First-principles data

1. gaseous RhF(NH2), name: amidofluororhodium: PBE0-D3(BJ)//ωB97X-D3(BJ) (remark: not checked against measurements; a ground state's spin is unsure) IP_vert 9.23 eV, first adiabatic ionization energy 9.04 eV, VEA 1.76 eV, EA (adiabatic) 1.85 eV